Computed values

Within r2SCAN, Ir2Cu3 (P-3m1, no. 164) is found to have a volume of 13 Å³/atom. Within r2SCAN, the BiRhO3 (011) surface (Cmcm, no. 63) is found to have a surface energy of 1.1 J/m2. TlTi3S6 (C2/m, no. 12) was studied in r2SCAN, where its density equals 3.82 g/cm³, its energy above competing phases equals 70 meV/atom, its cohesive energy equals 4.74 eV/atom and its states at Fermi level equals 0.25 per eV per atom. KBaTa2Si6O18 (P312) was studied in r2SCAN, where its formation energy equals -3.0 eV/atom. ordered Hf0.5Zr0.5O2 (Pc, no. 7) was studied in r2SCAN, where its formation energy equals -3.8 eV/atom. Within r2SCAN, the RhIrSb (012) surface (Pnma, no. 62) is found to have a work function of 4.8 eV. Within r2SCAN, La2SiC (P21/m) is found to have a net magnetic moment of 0.0 μB/atom. Within r2SCAN, the MoIrB (101) surface (Pnma, no. 62) is found to have a surface energy of 2.9 J/m2. Within r²SCAN+U, NiNb2O6 (Pbcn) is found to have a density of 5.61 g/cm³ and an energy above competing phases of -41 meV/atom. BeAl2Si34C36 (Cm) (no spin) was studied in r2SCAN, where its volume equals 10 Å³/atom. Within r2SCAN, MgNiSi (P4/nmm, no. 129) is found to have a bulk modulus of 100 GPa. Within r2SCAN, Ra2RhH6 (Fm-3m, no. 225) is found to have a density of 6.60 g/cm³, an energy above competing phases of -18 meV/atom, a cohesive energy of 3.06 eV/atom and a states at Fermi level of 0.15 per eV per atom. Within G₀W₀@r²SCAN (with r²SCAN's spin-orbit coupling added), BaCH4 (Pnma, no. 62) is found to have a calculated least direct gap by G0W0 with spin-orbit coupling of 4.70 eV and a calculated excess of the least direct gap over the band gap by G0W0 with spin-orbit coupling of 0.00 eV. K2HfO3 (Cmcm) was studied in r2SCAN, where its volume equals 18 Å³/atom. Within r2SCAN, LaY5W4Sb2O24 (P2) is found to have a net magnetic moment of 0.0 μB/atom. Within r²SCAN+DMFT at 600 K with a fixed double counting, paramagnetic, Lu2FeIr5B2 (P4/mbm) (double counting: fixed, kelvin: 600) is found to have a paramagnet's gap by DMFT of 0.0 eV.